monoclinic (P21/c) Hf0.5Zr0.5O2 with Ca on 3.12% of the cation sites, compensating vacancies on 1.56% of the O sites and uncompensated vacancies on 3.12% of the O sites, stress-free, one quasi-random Zr16Hf15CaO61 cell
functional: r2SCAN
remark: not checked against measurements
orientationally averaged static dielectric constant, clamped cell: 19.6
average high-frequency dielectric constant ε_∞: 5.19
smallest principal value of ε_r^S (static): 16.1
middle eigenvalue of the static dielectric tensor at fixed strain: 20.2
highest principal static relative permittivity at constant strain: 22.6

single cobalt adatom on suspended monolayer GaS without defects, at its deepest site
functional: r2SCAN+rVV10
out-of-plane distance from the center plane of the sheet: 0.00 Å
Q_B(Co): -0.16 e
Hirshfeld-partitioned spin magnetization on Co: 0.94 Bohr magnetons
net spin moment: 1 Bohr magnetons
shortest cobalt–gallium distance: 2.39 Å

Si-O bond-breaking step in wet etching of low-k SiCOH (modeled by the Si(CH3)(OH)2-OSi(OH)3 cluster) by aqueous HF2⁻, 3 further explicit waters, etchant at 1 mol/L, associative path
functional: r2SCAN-D4/SMD//B3LYP-D4
remark: this method missed its lab check; the change with temperature is unreliable
decadic logarithm of the Eyring–Polanyi rate per bond in s⁻¹ at 80 °C with etchant at 1 mol dm⁻³: 5.0

bare Mo(110), C atom (in C4H4S; bonded to H and 2 C, and to Mo of the surface; C-C 1.43 Å, C-surface Mo 2.59 Å) of reacted thiophene (rearranged), coverage 0.89 per nm²
functional: r2SCAN+rVV10
remark: other products may be lower
d_C-H: 1.09 Å
height h above the top non-H atom of the adsorbate-free slab: 2.4 Å

rhombohedral LaAlO3 (R-3c, #167), N-vacancy pair (N_O–V_La), charge +2, C1 symmetry, local vibrational mode: the 2nd highest of 3 found about its light atoms, an asymmetric O-N-O stretch
functional: r2SCAN
remark: its lab check passed, but had no case like this; the structure may be metastable in r2SCAN; further local modes may be missing
harmonic wavenumber shift Δν for ¹⁵N-for-¹⁴N substitution at the defect's nitrogen atom: -22.5 cm⁻¹

Ru (P6_3/mmc, #194), interstitial P atom
functional: LAK + defect scattering theory
isotropic average of the dilute-limit defect resistivity per at.%: 7.56 μΩ cm per at.%

wurtzite Al0.75Sc0.25N doped with 16.7% Y on the cation sites, (0001) film at +2% biaxial strain, one quasi-random Al28Sc12Y8N48 cell, single domain
functional: PBEsol
remark: not checked against measurements
elastic tensor component C11: 243 GPa
elastic tensor component C12: 135 GPa
elastic tensor component C13: 124 GPa
elastic tensor component C33: 144 GPa
elastic tensor component C44: 101 GPa

Al3Sc (Pm-3m, #221), nickel displaced off-center from the scandium lattice site
functional: LAK + defect scattering theory
remark: not checked against measurements
dilute-limit defect resistivity per at.%: 19.1 μΩ cm per at.%

reaction Ta((CH3)3CN)(N(CH3)2)2N* → Ta((CH3)3CN)(N(CH3)2)N* + N(CH3)2* on N-terminated ε-TaN(10-11)
functional: RPBE//rev-vdW-DF2
energy barrier for the surface reaction from the adsorbed initial state: 0.84 eV

gas-phase reaction AlEt3 → AlHEt2 + C2H4
functional: transition-state theory on r2SCAN-D4//PBE0-D3(BJ)
remark: not checked against measurements; the saddle lies below the separated products
log10 of the HPL rate constant k∞ in s⁻¹ at 200 °C: 0.5
log10 of the HPL rate constant k∞ in s⁻¹ at 300 °C: 2.6
log10 of the HPL rate constant k∞ in s⁻¹ at 400 °C: 4.2

gas-phase dissociative ionization e⁻ + BMe2(NH3) → BMe(NH3)⁺ + CH3 + 2 e⁻
functional: CCSD(T)//ωB97X-D3(BJ)
remark: not checked against measurements
thermochemical reaction threshold ΔE(0 K): 9.52 eV

siloxane-bridged (0001) surface of α-quartz SiO2, initially bare, after substitution of 2 Cl for each of 3.5 O atoms per nm², removal of one surface atom as SiCl4(g), 1.44 nm² cell
functional: r2SCAN+rVV10
remark: not checked against measurements; a rebuilt layer, which a real surface needn't reach; an upper bound
energy required for removal at the least strongly held site found, any ligands being taken from the surface: 4.79 eV

Pca2₁ HfO2, (111) film at +1% biaxial strain, uniform polarization reversal through the tetragonal structure
functional: r2SCAN
remark: not checked against measurements
ferroelectric switching barrier: 79.5 meV per formula unit
P_s along c (ΔP/2): 49.6 μC/cm2

gas-phase dissociative electron attachment e⁻ + SnH2Me → SnHMe + H⁻
functional: CCSD(T)//ωB97X-D3(BJ)
remark: not checked against measurements
thermochemical reaction threshold ΔE(0 K): 1.26 eV

the reaction TaH2(Cp)* → TaH(Cp)* + H* on Si-terminated TaSi2(10-12)
functional: rev-vdW-DF2
remark: this method puts whole depositions too far uphill; the surface itself rearranges
reaction energy at infinite separation of the adsorbed species: -0.17 eV

amorphous In-Ga-Zn-O (In:Ga:Zn = 1:1:2), In atom (bonded to 4 O at 2.05 to 2.11 Å), defect-free, quenched sample 3
functional: r2SCAN
remark: such values missed their lab check, which had only other elements; a learned potential made the glass
C_Q(¹¹⁵In): -149 MHz
electric-field-gradient (EFG) asymmetry η: 0.20

an extra Cu atom in amorphous SiO2 with one OH group to six Si, charge +1, Fermi level at mid-gap, mean over cells' lowest sites
functional: DD-PBE0 on r2SCAN geometries
remark: not checked against measurements; the glass is a bond-switching model
solution energy relative to a free Cu atom: -2.52 eV

bixbyite In2O3 (Ia-3, #206), Na_i migration, path: the lowest for long-range travel, charge +1
functional: PBEsol
remark: a rival form or path lies close; not checked against measurements
volume of migration, defined as +∂E_m/∂p: 5.5 Å^3
minimum ∂E_m/∂ε_biax over orientations, (001) plane, tensile strain positive: -86 meV/%
maximum ∂E_m/∂ε_biax over orientations, (001) plane, tensile strain positive: -12 meV/%
min. dE_m/dε over orientations (uniaxial stress ∥ [110], tensile ε > 0): -86 meV/%
largest (most positive) strain coefficient of the migration energy among orientations, under uniaxial tension along [110]: 42 meV/%

Sc + Ga system (two neutral atoms in free space), lowest electronic state found, head-on collision, by centre-of-mass energy
functional: scalar-relativistic MP2
remark: not checked against measurements
minimum approach distance at an energy of 1 eV: 2.058 Å
minimum approach distance at an energy of 3 eV: 1.832 Å
minimum approach distance at an energy of 10 eV: 1.542 Å
minimum approach distance at an energy of 30 eV: 1.274 Å
minimum approach distance at an energy of 100 eV: 0.993 Å
minimum approach distance at an energy of 300 eV: 0.739 Å

dissociative electron capture by gaseous Sn(SiH3)2 to form the Sn(SiH3)⁻ anion and neutral SiH3
functional: B2GP-PLYP-D3(BJ)//ωB97X-D3(BJ)
remark: not checked against measurements
thermochemical reaction threshold ΔE(0 K): 0.76 eV

thermal ALD of PtSi on Si-terminated PtSi(011) (axes b < a < c) from Pt(CH3)2(cod), then SiCl4, then H2, doses: 10 Pa for 2 s then 100 Pa for 10 s then 100 Pa for 10 s, with 5 s purges, cod: 1,5-cyclooctadiene
functional: a mean-field microkinetic model on optB88-vdW//rev-vdW-DF2 (worse than guessing on published processes)
remark: this model missed its lab check; growth from the precursor alone may be false; the model has no sink for the precursor's carbon, so any that stays limits growth; some by-products' volatility is assumed; no growth of PtSi, with solid C favoured; that may be false, as this functional puts deposition too far uphill
net Pt GPC at 100 °C: 0.00 atoms/nm²
net Si GPC at 100 °C: 0.00 atoms/nm²
net Pt GPC at 200 °C: 0.00 atoms/nm²
net Si GPC at 200 °C: 0.00 atoms/nm²
net Pt GPC at 300 °C: 0.00 atoms/nm²
net Si GPC at 300 °C: 0.00 atoms/nm²

reaction CN* → C* + N* on Si/Ti-terminated C54-TiSi2(131) (axes a < b < c)
functional: rev-vdW-DF2
remark: not checked against measurements; the surface itself rearranges
reaction energy at infinite separation of the adsorbed species: -0.50 eV

cleavage of the Ga–O bond in the Ga(OH)2(H2O)–OZn(OH)(H2O)2 cluster (a model of In, Ga, Zn or Sn oxide, e.g. IGZO or ITO) by aqueous HCl, 3 further explicit waters, etchant at 1 mol/L, its parts already together, a path on which the metal first binds the new group
functional: ωB97M-V/SMD//B3LYP-D4
remark: this method missed its lab check; the metal has fewer neighbors than in many solids, so may react far more easily than its film; the metal may hold too few waters; ωB97M-V's barriers on metals are below measured ones; forms with a further bridge, which can be much lower, were left out
gas-phase electronic term ΔE‡_gas of the Gibbs energy of activation at 25 °C: 64.3 kJ/mol
continuum solvation contribution to ΔG‡ at 25 °C: -17.6 kJ/mol
ΔZPE‡ at 25 °C: -6.8 kJ/mol
thermal enthalpy term in the activation free energy at 25 °C: 1.6 kJ/mol
entropic barrier −TΔS‡ at 25 °C: -3.9 kJ/mol

dissociative (e,2e) reaction of gas-phase GeFCl2 leading to neutral GeCl2 and the F⁺ ion
functional: B2GP-PLYP-D3(BJ)//ωB97X-D3(BJ)
remark: not checked against measurements
thermochemical reaction threshold ΔE(0 K): 20.52 eV